Computed values

1. amorphous Ga-Zn-O with Ga:Zn = 1:2, O atom (neighbours Ga at 1.83 Å (which has 4 O), Ga at 1.89 Å (4 O), Zn at 1.93 Å (4 O)), defect-free, melt-quenched sample 3: HSE06 ΔSCF on r2SCAN geometries (remark: not checked against measurements; a learned potential made the glass) ΔBE(O 1s) relative to the O mean in the defect-free film -0.09 eV
2. 1L MoS<sub>2</sub> covered by amorphous HfO<sub>2</sub>, O atom (bonded to 2 Hf at 1.97 to 1.98 Å with an angle of 102°; 0.0 Å from the defect's centre; 1.2 Å into the amorphous HfO2 from the interface) at an O dangling bond (backed by two Hf) (charge -1; 1.2 Å into the amorphous HfO2 from the interface) in a stack: PBEsol ΔSCF on HSE06+D3(BJ) geometries (remark: atoms' shifts narrowly missed their lab check; one small model of the interface) ΔE<sub>B</sub>(O 1s) referenced to the average line position inside the a-HfO<sub>2</sub> layer without the defect -1.50 eV, O 1s core-level shift in the initial-state approximation, relative to the average for atoms inside the amorphous HfO<sub>2</sub> in the absence of the defect -1.24 eV, final-state relaxation component of the oxygen 1s photoemission shift from the average line inside the amorphous HfO<sub>2</sub> before the defect is introduced -0.26 eV
3. bare Ir(111), O atom (bonded to 3 Ir of the surface) of the adsorbed product of the step OH* → O* + H* (earlier: OH is adsorbed alone), coverage 0.98 per nm²: PBEsol ΔSCF on r2SCAN+rVV10 geometries (remark: not checked against measurements; the product may have lower forms) XPS chemical shift of O 1s vs. O bonded to 2 H in H<sub>2</sub>O(g) (adsorbate-free surface work function added) -3.77 eV
4. bare β-Ga2O3(010), O atom (bonded to H and C; donating an H bond to O) of intact adsorbed acetic acid, coverage 0.73 per nm²: r2SCAN ΔSCF on r2SCAN+rVV10 geometries (remark: not checked against measurements; the surface is metastable, as it has a lower form; at best metastable, as a reacted form is lower; a bond of the surface opens) O 1s core-level shift with respect to the O atom bound to H and C in gaseous AcOH -2.62 eV, initial-state contribution to the O 1s core-level shift relative to O bonded to H and C in gaseous AcOH -0.93 eV, ΔE<sub>final</sub> O 1s vs. O bonded to H and C in AcOH vapour -1.69 eV
5. SiO<sub>2</sub> layer on the 4H-SiC(11-20) surface, O atom (bonded to 1 C at 1.45 Å and 1 Si at 1.68 Å with an angle of 118°; 2.3 Å from the defect's centre; 0.5 Å into the amorphous SiO2 from the interface) at an O vacancy (charge 0; 0.6 Å into the amorphous SiO2 from the interface) in a stack: HSE06 ΔSCF (remark: atoms' shifts narrowly missed their lab check; one small model of the interface) ΔE<sub>B</sub>(O 1s) referenced to the average line position inside the a-SiO<sub>2</sub> layer without the defect -0.94 eV
6. amorphous Ga-Zn-O with Ga:Zn = 5:1, O atom (neighbours Ga at 1.91 Å (which has 4 O), Zn at 2.03 Å (4 O), Ga at 2.13 Å (5 O), Ga at 2.21 Å (5 O); 3.1 Å from the defect) at an O vacancy (charge +2; the missing O was bonded to 2 Ga and 1 Zn; nearest metals Zn at 2.2 Å, Ga at 2.4 Å, Ga at 2.9 Å, Zn at 3.3 Å and Ga at 3.3 Å): r2SCAN ΔSCF (remark: not checked against measurements; a learned potential made the glass; includes a lasting rearrangement of the glass; without the cell's charged background, about 0.2 eV higher per unit of positive charge) ΔBE(O 1s) relative to the O mean in the defect-free film -0.09 eV
7. amorphous In-Zn-O with In:Zn = 5:1, O atom (neighbours Zn at 2.00 Å (which has 4 O), In at 2.11 Å (5 O), In at 2.19 Å (6 O), In at 2.41 Å (5 O); 3.24 Å from the defect) at an O vacancy (charge 0; the missing O was bonded to 3 In; nearest metals In at 1.7 Å, In at 1.8 Å, In at 2.1 Å, In at 3.5 Å and In at 3.8 Å): r2SCAN ΔSCF (remark: not checked against measurements; a learned potential made the glass; it may ionize in a larger cell) ΔBE(O 1s) relative to the O mean in the defect-free film 0.04 eV
8. amorphous 2:1:2 indium-gallium-zinc oxide, O atom (of those within 4 Å) whose 1s level changes most at an O vacancy holding one H (charge -1; with two electrons trapped on metals): HSE06 ΔSCF on r2SCAN geometries (remark: not checked against measurements; a learned potential made the glass; without the cell's charged background, about 0.2 eV higher per unit of positive charge; most sites may ionize in a larger cell; some sites aren't minima in HSE06; some sites include a lasting rearrangement of the glass; most sites are probably less stable than at charge +1) mean shift in O 1s core-electron binding energy (ΔCEBE) across 25 sites, measured from the oxygen average in the defect-free film -0.15 eV, O 1s core-level binding energy shift relative to the O average in the defect-free film (minimum over 25 sites) -0.93 eV, O 1s core-level binding energy shift relative to the O average in the defect-free film (maximum over 25 sites) 1.11 eV, O 1s core-level binding energy shift relative to the O average in the defect-free film, averaged over the 3 sites bonded to 3 In and 1 Zn 0.45 eV, average O 1s chemical shift for oxygen bonded to 1 In, 1 Ga and 1 Zn (3 sites, relative to the mean oxygen binding energy in the defect-free film) -0.29 eV, O 1s core-level binding energy shift relative to the O average in the defect-free film, averaged over the 3 sites bonded to 1 In and 2 Zn -0.55 eV
9. non-crystalline Al<sub>2</sub>O<sub>3</sub> carrying 7.2 OH per nm² of surface, O atom (in a molecule with no bond to the surface; bonded to C; one of 3 alike) of intact adsorbed tricarbonyl(2,3-dimethylbutadiene)ruthenium, surface coverage 0.90 nm⁻²: r2SCAN ΔSCF on r2SCAN+rVV10 geometries (remark: not checked against measurements; one small patch, and a learned potential made the glass; the surface is metastable, as it has a lower form) core-level O 1s binding-energy shift (relative to O bonded to C in gaseous Ru(dmbd)(CO)3) -0.15 eV, initial-state part of the O 1s shift (relative to O bonded to C in gaseous Ru(dmbd)(CO)3) 0.53 eV, final-state (screening) part of the O 1s shift (relative to O bonded to C in gaseous Ru(dmbd)(CO)3) -0.68 eV
10. SiO<sub>2</sub>/Si(111), O atom (bonded to 1 H at 0.99 Å and 2 Si at 1.75 to 1.86 Å; bonded to the added H; 0.9 Å into the amorphous SiO2 from the interface) at interstitial H (charge +1; 1.4 Å into the amorphous SiO2 from the interface) in a stack: PBEsol ΔSCF on HSE06 geometries (remark: atoms' shifts narrowly missed their lab check; one small model of the interface) XPS binding-energy shift of O 1s from the same atom's defect-free value 3.00 eV, initial-state O 1s binding energy shift relative to the same atom in the defect-free structure 2.84 eV, O 1s ΔBE, final-state part (with defect minus without, same atom) 0.16 eV
11. hydroxylated rutile SnO2(110), with 4.7 terminal OH and 4.7 bridging OH per nm², O atom (in C2H6GaO; bonded to H and Ga; accepting an H bond from O, donating an H bond to O) of the adsorbed product of the step O-GaEt2* + H2O → O-GaEt(OH)* + C2H6 (earlier: GaEt3 binds at O-H and loses Et as C2H6), coverage 0.78 per nm²: HSE06 ΔSCF on r2SCAN+rVV10 geometries (remark: not checked against measurements; the product may have lower forms) O 1s binding energy shift relative to O bonded to 2 H in gas-phase H<sub>2</sub>O -3.41 eV
12. amorphous 2:1:3 indium-gallium-zinc oxide, O atom (of a hydroxyl; neighbours Zn at 2.00 Å (which has 4 O), In at 2.16 Å (6 O), In at 2.29 Å (5 O); H at 1.010 Å; 1.01 Å from the defect) at interstitial H (charge -1; as a hydroxyl; nearest metals Zn at 2.5 Å, Zn at 2.6 Å, Zn at 2.6 Å, Ga at 2.7 Å and In at 2.7 Å): HSE06 ΔSCF on r2SCAN geometries (remark: a learned potential made the glass; it may ionize in a larger cell; metals trap two of the electrons, and in HSE06 such forms are almost never as stable as charge +1; without the cell's charged background, about 0.2 eV higher per unit of positive charge) ΔBE(O 1s) relative to the O mean in the defect-free film 0.30 eV
13. (-111)-oriented monoclinic HfO<sub>2</sub> after surface hydroxylation (2.3 × 10¹⁴ terminal and 2.3 × 10¹⁴ bridging OH groups/cm²), O atom (in C3H8AlO2; bonded to C and Al, and to Hf of the surface) of the adsorbed product of the step O-AlMe(OiPr)* + H2O → O-Al(OH)(OiPr)* + CH4 (earlier: AlMe2(OiPr) monomer binds at O-H and loses Me as CH4), surface coverage 0.76 nm⁻²: r2SCAN ΔSCF on r2SCAN+rVV10 geometries (remark: not checked against measurements; the product may have lower forms) O 1s core-level shift with respect to O bound to C and Al in gaseous dimethylaluminum isopropoxide -0.04 eV, initial-state part of the O 1s shift (relative to O bonded to C and Al in gaseous AlMe2(OiPr)) 1.18 eV, final-state (screening) part of the O 1s shift (relative to O bonded to C and Al in gaseous AlMe2(OiPr)) -1.22 eV
14. SiO<sub>2</sub> on the (001) surface of Si<sub>0.75</sub>Ge<sub>0.25</sub> constrained in plane to the silicon lattice, O atom (bonded to 2 Si at 1.62 Å with an angle of 148°; 2.4 Å from the defect's centre; 5.5 Å into the amorphous SiO2 from the other interface) at an O vacancy (charge 0; 4.5 Å into the amorphous SiO2 from the interface) in a stack: HSE06 ΔSCF (remark: atoms' shifts narrowly missed their lab check; one small model of the interface; the alloy is an ordered stand-in) ΔE<sub>B</sub>(O 1s) referenced to the average line position inside the a-SiO<sub>2</sub> layer without the defect -0.21 eV
15. cubic yttrium(III) oxide, Ge–H complex (Ge<sub>Y</sub>–H<sub>i</sub>), charge +2, on the Y site with 6 O at 2.25 to 2.33 Å, atom: O with 1 H at 0.99 Å, 3 Y at 2.28 to 2.33 Å and 1 O at 2.61 Å, 1.0 Å from the defect: r2SCAN ΔSCF (remark: such values missed their lab check) change in oxygen 1s binding energy from its perfect-crystal value 2.60 eV, O 1s initial-state CLS vs. defect-free bulk 1.86 eV, final-state contribution to the O 1s core-level shift relative to the perfect crystal 0.74 eV
16. amorphous In-Ga-Zn oxide (In:Ga:Zn = 2:3:1), O atom (of those within 4 Å) whose 1s level changes most at an O vacancy holding one H (charge +1): HSE06 ΔSCF on r2SCAN geometries (remark: not checked against measurements; a learned potential made the glass; without the cell's charged background, about 0.2 eV higher per unit of positive charge; some sites include a lasting rearrangement of the glass) O 1s core-level binding energy shift relative to the O average in the defect-free film, averaged over the 5 sites bonded to 1 In and 2 Ga 0.38 eV, average O 1s chemical shift for oxygen bonded to 1 In, 1 Ga and 1 Zn (4 sites, relative to the mean oxygen binding energy in the defect-free film) -0.18 eV